Crystal  Space group  Functional  Cell volume per atom [Å3/atom]
ScCoAl₂  Pnma, #62  r²SCAN  15.6
La₂Rh₂Zn₁₅  R3̄m, #166  r²SCAN  16.2
La2AgGa3Al4  P-4m2  r²SCAN  20.5
Cs₃SnPS₇  P1̄, #2  r²SCAN+rVV10  31.0